DFT results

the W/o-Hf0.5Zr0.5O2/W stack in short circuit ((001)-oriented Pca2_1 film, (110)-oriented metal) (8 cation planes thick, ordered alloy, bcc W strained to fit the film, abrupt single-domain model, polarization counted from cubic fluorite, with 1/2 O removed and 1/2 F added for each outermost cation at its top interface) was studied in LDA on r2SCAN+rVV10 geometries (remark: not checked against measurements), where its average electron barrier of the two contacts, poled up minus poled down equals 0.05 eV and its E_up − E_down per unit area equals -0.15 J m-2.